DFT results

Task: estimate the r2SCAN+rVV10 result for tetragonal BaIn₄ (I4/mmm, No. 139).
Answer: computed Eg 0.00 eV

Task: estimate the optB86b-vdW result for rhombohedral BeP₂N₄ (R3̄, No. 148).
Answer: net magnetization 0.00 μB per atom

Q: What does r2SCAN give for monoclinic Ca₂C₃ (C2/m, No. 12)?
A: The formation energy from the elements is -0.28 eV/atom.

Task: estimate the r2SCAN result for KAlF4 (Cmcm).
Answer: formation energy from the elements -3.65 eV/atom

Q: What does DD-RSH-CAM with spin-orbit coupling give for trigonal GaAlCl₆ (P312, No. 149)?
A: The computed Eg is 7.04 eV.

Task: estimate the HSE06 result for trigonal ZnPtUO₆ (P312, No. 149).
Answer: volume per atom 12.1 Å^3/atom

Q: What does LDA against the same mixture give for tetragonal SrCu₂O₂ (I4₁/amd, No. 141) (compare: mixture)?
A: The ΔE_LDA vs. competing-phase mixture is 29 meV per atom.

Q: What does derived from G0W0@r2SCAN give for rhombohedral RbGeBr₃ (R3m, No. 160) (start: r²SCAN)?
A: The computed absolute offset of the G₀W₀ energy gap Eg from 1.7 eV is 0.15 eV.

Task: estimate the PBEsol result for orthorhombic Sc₃Ru₂Ge₃ (Cmcm, No. 63).
Answer: theoretical density 6.66 g/cm3 and DOS(EF) 0.42 per eV per atom

Q: What does r2SCAN+rVV10 give for Sn2TeSe (R3m)?
A: The formation energy from the elements is -0.36 eV/atom.

Task: estimate the r2SCAN result for hexagonal RaAgAu (P6₃/mmc, No. 194).
Answer: volume per atom 30.6 Å^3/atom

Q: What does r2SCAN+rVV10 give for hexagonal K₃Sb?
A: The net magnetization is 0.00 μB per atom.